| Crystal | Space group | System | Functional | Remark | Magnetic moment per atom [Bohr magnetons per atom] | expt. |
|---|---|---|---|---|---|---|
| VSnSe4 | - | sheet | PBE | doubtful | 0.1 | - |
| MnCo | P4/mmm | -1% biaxial strain in the (110) plane | PBEsol | - | 0.4 | - |
| Cs4V2S5 | Cm | - | HSE06 | - | 0.4 | - |
| CaMn2Ni | C2/m | - | PBE | - | 0.0 | - |
| FeB-type MnB | Pnma | - | r²SCAN | - | 1.0 | saturation moment per atom = 0.96 μB |
| Li3Ti2Ir3B | R3m | fixed Li3Zr2Ir3B cell | LDA | - | 0.0 | - |
| LaFe3B4O12 | R32 | - | revTPSS | not the ground state | 0.8 | - |
| ZrVSe4 | Pc | - | PBEsol | - | 0.2 | - |